{"formula": "MgO6Si2V", "sg": "R3", "xc": "r2SCAN+U", "E_form [eV/atom]": -2.83}